{"formula": "SiH3CH3(ads) on TiSi2(111) (C54 phase, Si-terminated, precovered with CH3CH(CH3)O at 4.4 × 10¹⁴ cm⁻²)", "case": "surface cell area 1.36 nm²", "xc": "rev-vdW-DF2", "remark": "the surface itself rearranges; the layer rearranges into a lower form than its reference; an adsorbed state may be short-lived; the search may have missed a lower arrangement of the layer", "length of the C–H bond in the adsorbed state [angstrom]": 1.10, "length of the C–Si bond in the adsorbed state [angstrom]": 1.88, "maximum Si-H bond length within the adsorbate [angstrom]": 1.50}
{"formula": "adsorbed Ta(CH3)2(NH) on ε-TaN(10-11) (N termination)", "xc": "rev-vdW-DF2", "length of the C–H bond in the adsorbed state [angstrom]": 1.15, "length of the Ta–N bond in the adsorbed state [angstrom]": 2.02}
{"formula": "ScCp2Cl adsorbed on Al/Sc-terminated Al3Sc(111) precovered with 10.3 Sc per nm²", "case": "surface cell area 2.03 nm²", "xc": "rev-vdW-DF2", "remark": "the program warned about an electronic state; an adsorbed state may be short-lived; it may split as it lands", "length of the C–H bond in the adsorbed state [angstrom]": 1.17, "length of the Sc–Cl bond in the adsorbed state [angstrom]": 2.76}
{"formula": "SiH3CH3 adsorbed at Ni/Si-terminated NiSi(111) with 0.6 nm⁻² of pre-adsorbed iPr-dad", "case": "1.54 nm² cell, iPr-dad: 1,4-diisopropyl-1,4-diazabutadiene", "xc": "rev-vdW-DF2", "remark": "an adsorbed state may be short-lived", "length of the C–H bond in the adsorbed state [angstrom]": 1.10, "length of the C–Si bond in the adsorbed state [angstrom]": 1.88, "maximum Si-H bond length within the adsorbate [angstrom]": 1.51}